DFT results

According to DFT-r2SCAN, Na2UTi2S6 (space group C2/m) has a formation energy of -1.64 eV per atom.
According to DFT-HSE06, strontium titanium trioxide (space group P2₁/m, monoclinic) has a calculated least direct gap of 5.94 eV and a calculated band gap with spin-orbit coupling of 5.79 eV. In the lab, SrTiO3 (Pm-3m) shows a band gap of 3.2 eV (298 K). In the lab, SrTiO3 (cubic perovskite) shows a smallest direct gap of 3.75 eV (Γ-Γ).